Calculated properties

DFT (r2SCAN) predicts that P2 Si2 Ta1 V1 in P4mm has a lattice constant a of 3.366 Å, a lattice constant c of 7.498 Å, a density of 6.841 g/cm³, a mean distance to the nearest neighbour of 2.486 Å and a mean distance from P to its 4 nearest neighbours of 2.561 Å.